DFT results

When an H atom (neighbours Zn at 1.70 Å (which has 3 O), In at 1.91 Å (3 O); nearest O at 2.44 and 2.51 Å) at an O vacancy holding one H (charge -1; as H on metal; the missing O was bonded to 2 In, 1 Ga and 1 Zn; nearest metals In at 1.7 Å, Zn at 2.2 Å, Ga at 2.3 Å, In at 3.1 Å and Ga at 3.4 Å) in amorphous oxide with a metal composition of In:Ga:Zn = 2:3:1 is calculated with LAK on r2SCAN geometries (remark: such values missed their lab check, which had only other elements; a learned potential made the glass; it may ionize in a larger cell; metals trap two of the electrons, and in HSE06 such forms are almost never as stable as charge +1; the sign means little, as η is near 1), the quadrupole coupling C_Q of ²H is -0.037 MHz and the field-gradient asymmetry η is 0.97.